Pt3In5Al in No. 156, uniaxial strain ε = -1% along [0001] by MACE-MPA-0 (machine-learned potential) => E_strained − E_unstrained 0.555 meV atom⁻¹, axial stress under uniaxial loading (tensile positive) -0.819 GPa
Na3LiS4 in No. 187, uniaxial strain ε = -2% along [0001] by DFT (PBE) => E_strained − E_unstrained 1.491 meV atom⁻¹, axial stress under uniaxial loading (tensile positive) -0.982 GPa